First-principles data

Compound & System & Method & Remark & Initial-state Zn 1s core-level binding energy shift relative to the Zn average in the defect-free film [eV] & ΔE_B(Zn 1s, initial state) with respect to the same site in the defect-free cell [eV] \\
\hline
amorphous InGaZnO4 (cooled at 270 K/ps) & Zn atom (bonded to 4 O; 3.84 Å from the defect) at an O vacancy (charge 0; the missing O was bonded to 2 In, 1 Ga and 1 Zn; nearest metals Ga at 1.6 Å, In at 1.9 Å, Zn at 2.0 Å, In at 2.3 Å and In at 3.6 Å) & DFT-r2SCAN & not checked against measurements; a learned potential made the glass; with the core hole its sign may differ & -0.06 & 0.17 \\